DFT results

r2SCAN run on monoclinic iron monosilicide (space group #12) finished: iron 3d occupation number per atom = 7.0, occupied Fe 3d band centre relative to E_F = -2.25 eV, silicon 3p occupation number per atom = 2.9, occupied Si 3p band centre relative to E_F = -5.05 eV